Formula  Symmetry  Theory  Computed bandgap energy [eV]
Sb3TeSe6  P21/m  HSE06  0.00
C7H9NO4S  P-1  HSE06  4.68
TiFe2Pt9  P4/mmm  HSE06  0.00
ponomarevite (K4Cu4OCl10)  -  r2SCAN  1.12
La4SiBr6  Pbam  HSE06  0.00
VOF2  P2_1/c  HSE06  3.69
K2Mg2TeO6  C2/m  HSE06  4.96
Rb2MgNiF6  P4/mmm  HSE06  6.51